{"compound": "Pd4Lu", "space_group": "#87", "method": "r²SCAN+rVV10", "heat of formation [eV per atom]": -0.70}
{"compound": "La2Pt8P", "space_group": "Amm2", "system": "+2.4% uniaxial strain along [100], other dimensions held", "method": "PET-OMAD-S (machine-learned potential)", "strain energy E_s [meV/atom]": 8.184, "uniaxial normal stress (compression negative) [GPa]": 5.811}